Cs2LiYI6 [Fm-3m]
functional: WC
theoretical min. direct gap: 2.838 eV